Computed values

Formula, Symmetry, Case, Theory, Remark, "Nearest-neighbour Cd–S distance, charge state 0 [Å]", "Cd displacement from the ideal lattice site, charge state 0 [Å]", "Nearest-neighbour Cd–S distance, charge state -1 [Å]", "Cd displacement from the ideal lattice site, charge state -1 [Å]"
1T-HfS2, P-3m1, Cd on Hf's site, r²SCAN+rVV10, this charge state isn't settled, 2.48, 0.56, 2.58, 0.07